Calculated properties

Formula	Symmetry	System	Theory	Remark	Result
unpassivated Pt(111) surface	-	reaction GaMe3 → GaMe2* + Me* (dissociative adsorption), lateral cell area of 1.07 nm²	rev-vdW-DF2//r2SCAN+rVV10	not checked against measurements; its electronic state is in doubt	reaction energy (from the separated reactants to the product) -2.30 eV
aminated monoclinic HfO2(001), with 3.8 bridging NH2 and 3.8 bridging OH per nm²	-	Cl atom (bonded to N of the surface) of reacted Cl2 (split into Cl (on Hf) and Cl (on N)), coverage 0.95 per nm²	r2SCAN on r2SCAN+rVV10 geometries	the surface is metastable, as it has a lower form; other products may be lower	Bader charge of Cl (ground state) -0.03 e
bare WC(0001), ending in W	-	ordered monolayer of the amine C12H27N (R-NH2 → RNH2*, R = dodecyl), grafting density 4.55 molecules/nm², 1 per simulation cell	BEEF-vdW on rev-vdW-DF2 geometries	not checked against measurements	reaction energy per molecule (from the uncoated surface and the gas, negative if favourable) -1.54 eV; work function of the uncoated surface 5.09 eV
uncovered (110) face of molybdenum	-	C atom (bonded to 3 H and C; one of 8 alike) of intact adsorbed Ta(NtBu)(NEt2)3, at a coverage of 0.65/nm²	RPBE ΔSCF on r2SCAN+rVV10 geometries	its lab check passed, but had no case like this; the hole is probably overscreened in this small cell; a charge-transfer final state, so the main line may lie higher	core-level C 1s binding energy (from the Fermi level, calibrated to one measured line) 285.37 eV
amorphous Ga-Zn oxide (Ga:Zn = 2:1)	-	Ga atom (with a share of the trapped electrons; neighbours O at 1.90, 1.92 and 1.97 Å; nearest metal Ga at 2.52 Å; 4.04 Å from the defect) at interstitial H (charge -1; as a hydroxyl; nearest metals Zn at 2.3 Å, Ga at 2.5 Å, Ga at 3.1 Å, Zn at 3.4 Å and Ga at 3.4 Å)	HSE06 ΔSCF on r2SCAN geometries	not checked against measurements; a learned potential made the glass; metals trap two of the electrons; without the cell's charged background, about 0.2 eV higher per unit of positive charge	core-level Ga 2p binding-energy shift (relative to its element's mean in the defect-free film) -0.53 eV
Ti2AlC	P63/mmc	Be migration by the vacancy mechanism, on Al's site, paired with a vacancy of Al	RPBE on r2SCAN geometries	not checked against measurements	solute-vacancy binding energy (positive if they attract) 0.05 eV
Si(100)(2×1) with 0.5 ML OH and 0.5 ML H paired on each dimer, with OH confined to one side of the row	-	Cl atom (in Cl3Sn; bonded to Sn; accepting an H bond from O; one of 3 alike) of reacted SnCl4 (split into Cl3Sn (on Si) and Cl (on Si)), at a coverage of 0.85/nm²	r2SCAN ΔSCF on r2SCAN+rVV10 geometries	its lab check passed, but had no case like this; the surface is metastable, as it has a lower form; other products may be lower	core-level Cl 2p3/2 binding energy (from the vacuum level of the adsorbate-free surface, calibrated to one measured line) 203.38 eV
SiCl adsorbed on the Rh (100) facet	-	-	rev-vdW-DF2	this method missed its lab check	formation energy (against SiH4(g), HCl(g) and H2(g)) -3.57 eV
amorphous SiO2 with 4.1 OH per nm²	-	band of the torsion of OH bonded to Si (mixed with the motion of the slab's own bonds; skeletal bend at Si bonded to four O; one mode per cell) at the reacting site before the step O-H* + (O)2Hf(C5H5)(NMe2)* → (O)3Hf(C5H5)* + HNMe2 (earlier: HfCp(NMe2)3 binds at O-H and loses NMe2 as HNMe2, then the grafted group loses NMe2 as HNMe2 to another O-H), 1.5 nm² cell	rev-vdW-DF2	such values missed their lab check in r2SCAN+rVV10; one small patch, and a learned potential made the glass; less sure, as it couples to atoms that were held	harmonic wavenumber 762 cm-1
α-aluminum oxide	R-3c	H_i-Zn_Al, total magnetization (μB): 0 for q = 0, 1 for q = -1, metastable minimum for q = -1	r2SCAN	one charge is never the lowest (negative U); such energies were too low in their lab check	vertical photoionization energy (electron release from charge -1) 5.51 eV; vertical emission energy if radiative (hole capture at charge -1) 1.65 eV
vacancy–substitutional complex V_S–Si_Mo in a freestanding 2H-MoS2 sheet	-	-	r2SCAN+rVV10	a lower bound, as the guest's own compounds aren't counted; not checked against measurements	formation energy when neutral (Mo-rich, with Si from diamond-structure Si) 3.82 eV; formation energy when neutral (S-rich, with Si from diamond-structure Si) 2.43 eV
dissociation of adsorbed H2O to adsorbed OH and H on Ir(111) with 3.1 preadsorbed acetylacetonate ligands per nm²	-	1.61 nm² cell, acac: acetylacetonate	harmonic transition-state theory on optB88-vdW//rev-vdW-DF2	the same calculation in rev-vdW-DF2 missed its lab check on clean surfaces' barriers; the layer has a lower arrangement that the search missed; the barrier may be too high, as the path starts above the reactants' lowest state; counts from the reactant's rearranged layer; the top may be too high, as its layer is in a higher form than the reactant's; the search may have missed a lower arrangement of the layer; any barrier to entering the layer is left out	log10 of the reaction probability per collision from the gas (300 °C, if the layer doesn't block it) -2.3
a-Si2N2O	-	reaction Si-O + CH3OH → Si-OCH3 + H-O of one molecule with one Si-O bond, for one representative 1.64 Å Si–O bond, attacked Si coordinated by 1 O and 3 N, leaving O by 2 Si, Si–O–Si angle 114°	rev-vdW-DF2 on r2SCAN+rVV10 geometries	barely checked against measurements; a learned potential made the glass; other bonds change too; probably about 0.2 eV too low, to judge by coupled cluster on molecules; includes the molecule's move from another atom, where it may react more easily; the attacked bond doesn't fully break; a higher saddle may lie on the way	activation barrier (from the molecule's lowest state beside the bond) 1.64 eV
HfC	Fm-3m	Y migration by the vacancy mechanism, on Hf's site, paired with a vacancy of Hf	optB86b-vdW on r2SCAN geometries	not checked against measurements	solute-vacancy binding energy (positive if they attract) 0.76 eV
surface-fluorinated monoclinic HfO2(-111) (F coverage: 18.3 atoms/nm²)	-	reaction Hf(CF3COO)3* + F* + CF3COOH(g) → Hf(CF3COO)4* + HF(g) at a top Hf atom (originally bonded to 6 F; already out on the surface, 6.3 Å from its lattice site), for a reconstructed variant of the surface, lateral cell area 1.31 nm²	rev-vdW-DF2//r2SCAN+rVV10	not checked against measurements; crowded by its periodic images; includes a rearrangement of the surface; the surface has many rebuilt forms, and lower ones may exist; the surface is metastable, as it has a lower form	reaction energy of the ligand's uptake -0.29 eV
gas-phase ligand exchange Rh(Me-amd)(CO)2 + Si2H6 → RhH(CO)2 + CH3NC(CH3)N(CH3)SiH2SiH3	-	Me-amd: N,N'-dimethylacetamidinate	ωB97M-V//ωB97X-D3(BJ)	-	Eckart tunneling factor at the highest transition state (100 °C) 1; Eckart tunneling factor at the highest transition state (200 °C) 1; Eckart tunneling factor at the highest transition state (300 °C) 1; Eckart tunneling factor at the highest transition state (400 °C) 1
the reaction Hf(NH)Br3* → HfNBr3* + H* on Hf/N-terminated HfN(100)	-	-	r2SCAN+rVV10//rev-vdW-DF2	this method puts whole depositions too far uphill	reaction energy (each species adsorbed separately) 0.14 eV
amorphous In-Ga-O with In:Ga = 2:1	-	Ga atom (bonded to 4 O; 3.46 Å from the defect) at an O vacancy holding two H (charge +2; as one H on metal and a hydroxyl; the missing O was bonded to 1 In and 2 Ga; nearest metals Ga at 2.0 Å, Ga at 2.1 Å, In at 2.4 Å, In at 3.0 Å and Ga at 3.7 Å)	HSE06 on r2SCAN geometries	such values missed their lab check; a learned potential made the glass	quadrupole coupling C_Q of ⁷¹Ga -18.5 MHz
an N vacancy with added 2 H near the interface of Si3N4 on Si(001)	-	2.1 Å into the amorphous Si3N4 from interface 1	HISS	one site in one model; the defect moves or rebonds away from this site; includes a wider rearrangement of the stack; not checked against measurements	binding energy (positive if bound) relative to 2 free H atoms (Fermi level at mid-gap of Si) 5.46 eV; binding energy (positive if bound) relative to 2 free H atoms (Fermi level at the CBM of Si) 6.87 eV
aqueous [Rh(C6H5N3)(OH)(H2O)4]²⁺	-	octahedral, singlet, ligand bound by 1 ring N, protonated at ring N; ligand, in any protonation state: benzotriazole	B3LYP-D4/C-PCM with no outer waters	-	bond length from Rh to the ligand's ring N 1.997 Å; bond length from Rh to hydroxide 1.966 Å; shortest bond length from Rh to water 2.051 Å; longest bond length from Rh to water 2.131 Å
freestanding ZrO2 membrane with (111) faces and 5 cation layers, derived from the cubic Fm-3m polymorph	-	HF adsorbed on both faces, 1 per 45 Å² on each	r2SCAN on r2SCAN+rVV10 geometries	not checked against measurements	energy of the crystal that it was cut from relative to the bulk monoclinic (P21/c) phase 167.6 meV per cation
reactant complex of the gas-phase ligand exchange WH2Cp2 + BCl3 → WHCp2Cl + BHCl2	-	in the singlet electronic state	PW6B95-D3(BJ)//ωB97X-D3(BJ)	not checked against measurements	enthalpy at 298 K relative to the separated reactants -41.0 kJ/mol
encounter complex for gas-phase conversion of SnCl2 and AlH(CH3)2 into SnHCl and Al(CH3)2Cl by ligand exchange	-	in the singlet electronic state	PW6B95-D3(BJ)//ωB97X-D3(BJ)	not checked against measurements	enthalpy at 298 K relative to the separated reactants -84.4 kJ/mol
amorphous In-Zn-O with In:Zn = 2:1	-	O atom (bonded to 3 In; to 3 In and 1 Zn without the defect; 3.40 Å from the defect) at interstitial H (charge +1; as a hydroxyl; nearest metals In at 2.6 Å, Zn at 2.6 Å, In at 2.7 Å, In at 2.7 Å and In at 3.0 Å)	HSE06 on r2SCAN geometries	such values missed their lab check; a learned potential made the glass; includes a lasting rearrangement of the glass	quadrupole coupling C_Q of ¹⁷O 3.27 MHz